Computed values

SrTeO3 in P213
functional: PBE
density: 4.73 g/cm³
energy above competing phases: 17 meV/atom
cohesive energy: 4.60 eV/atom
lab value: SrTeO3 (phase not stated): density = 4.82 g/cm³

CoRhB2O6 in R-3, without spin polarization
functional: r2SCAN+U
density: 5.52 g/cm³

FeCaSiO5 in C2/c
functional: r2SCAN
density: 3.84 g/cm³
cohesive energy: 5.76 eV/atom

Li2FeW2O8 in P-1
functional: r2SCAN+U
density: 6.79 g/cm³
energy above competing phases: -8 meV/atom

Th2S3-type Ti2O3
functional: PBE
density: 5.14 g/cm³
energy above competing phases: 57 meV/atom
cohesive energy: 6.82 eV/atom
states at Fermi level: 0.43 per eV per atom
lab value: Ti2O3 (R-3c): cohesive energy = 6.641 eV per atom (heats of formation); Ti2O3 (corundum type, R-3c): density = 4.58 g/cm³ (298 K)

Ti2LiCl6 in C2/m
functional: r2SCAN+U
density: 2.53 g/cm³
energy above competing phases: -9 meV/atom

pyrite-type NiSe2
functional: r2SCAN
density: 6.55 g/cm³
energy above competing phases: -36 meV/atom
cohesive energy: 3.56 eV/atom
lab value: density = 6.7948 g/cm³ (300 K)

FeO(OH)2 in P1
functional: r2SCAN+U
density: 3.70 g/cm³
energy above competing phases: 169 meV/atom

Sn3Ce2As5 in R-3m
functional: r2SCAN
density: 6.53 g/cm³
energy above competing phases: 53 meV/atom
cohesive energy: 3.90 eV/atom
states at Fermi level: 0.50 per eV per atom

double perovskite OsFeCa2O6
functional: r2SCAN
density: 6.18 g/cm³
cohesive energy: 5.64 eV/atom

NbTaPdS6 in Cm
functional: rev-vdW-DF2
density: 5.73 g/cm³
energy above competing phases: 28 meV/atom
states at Fermi level: 0.06 per eV per atom

GaScRb2Cl6 in I4/m
functional: r2SCAN+rVV10
density: 2.86 g/cm³
cohesive energy: 3.80 eV/atom

Re4LaAs12 in Im-3
functional: r2SCAN
density: 8.99 g/cm³
energy above competing phases: 91 meV/atom
cohesive energy: 4.24 eV/atom
states at Fermi level: 0.51 per eV per atom

cobaltite (CoAsS)
functional: r2SCAN
density: 6.41 g/cm³
energy above competing phases: 6 meV/atom
cohesive energy: 3.99 eV/atom
lab value: density = 6.3 g/cm³ (cobaltite, specific gravity)

FeRe3 in P63/mmc
functional: r2SCAN
density: 18.44 g/cm³
energy above competing phases: 75 meV/atom
cohesive energy: 6.75 eV/atom
states at Fermi level: 0.83 per eV per atom

ReFeLaO6 in P1
functional: r2SCAN
density: 6.90 g/cm³
energy above competing phases: 82 meV/atom
cohesive energy: 5.95 eV/atom
states at Fermi level: 0.19 per eV per atom

ZnPt2Sc in Fm-3m, without spin polarization
functional: PBE
density: 12.79 g/cm³
cohesive energy: 4.99 eV/atom
states at Fermi level: 0.50 per eV per atom

Mn3Cl2 in R-3m
functional: r2SCAN+rVV10
density: 4.04 g/cm³
energy above competing phases: 271 meV/atom
cohesive energy: 3.33 eV/atom
states at Fermi level: 0.27 per eV per atom

Ta4CN3 in R3m
functional: r2SCAN
density: 14.83 g/cm³
energy above competing phases: 106 meV/atom
cohesive energy: 7.81 eV/atom
states at Fermi level: 0.29 per eV per atom

Rb2NaAu3Bi2 in R3m
functional: r2SCAN+rVV10
density: 8.26 g/cm³
cohesive energy: 2.77 eV/atom

HgAgSbSe2S in Cmc21
functional: r2SCAN+rVV10
density: 6.72 g/cm³
cohesive energy: 2.69 eV/atom

RbGaCr2O8 in C2/m
functional: r2SCAN
density: 3.44 g/cm³
energy above competing phases: -34 meV/atom
cohesive energy: 4.74 eV/atom

VLi2IO7 in P1
functional: r2SCAN+U
density: 4.07 g/cm³

EuGe2 in P-3m1
functional: PBE
density: 6.86 g/cm³
energy above competing phases: 13 meV/atom
cohesive energy: 3.69 eV/atom
states at Fermi level: 0.30 per eV per atom
lab value: density = 6.67 g/cm³ (hexagonal, EuGe2 type, pycnometry)